Simulation summary

crystal, case, method, remark, result
"clean Si(001)-2×1, with its top two layers of Ge", "reaction GeH4(g) → GeH3* + H* (dissociative adsorption) at the two atoms of one dimer (bare Ge and bare Ge), 2.36 nm² cell", RPBE//r²SCAN+rVV10, r2SCAN+rVV10 missed its lab check on barriers, activation energy from the adsorbed state 0.78 eV; saddle-point energy relative to the separated reactants 0.85 eV; reverse barrier 1.76 eV; overall energy barrier (largest rise from any state to a later one) 0.85 eV
gaseous HfClBr2⁻, "singlet, anion of: dibromochlorohafnium", r²SCAN-D4//ωB97X-D3(BJ), -, S–T gap E_triplet − E_singlet (without ZPVE) 0.16 eV
electron attachment to an isolated AsH2(NH2) molecule with dissociation into neutral AsH2 and the NH2⁻ anion, -, B2GP-PLYP-D3(BJ)//ωB97X-D3(BJ), not checked against measurements, thermochemical onset at 0 K 2.01 eV
gaseous GaMeCl2, name: dichloro(methyl)gallium, ωB97M-V without VV10//ωB97X-D3(BJ), -, molecular dipole moment 2.82 D